Simulation summary

Task: estimate the r²SCAN+rVV10 result for a Cl atom (bonded to Ge, and to Ir of the surface) of intact adsorbed GeCl4 on Ir(111)-(2×2) with 0.25 ML of O in fcc sites (coverage 0.98 per nm²) (remark: at best metastable, as a reacted form is lower).
Answer: d(Cl–Ge) 2.46 Å, bond length between adsorbate Cl and surface Ir 2.40 Å and vertical position with respect to the top non-H surface atom prior to adsorption 1.2 Å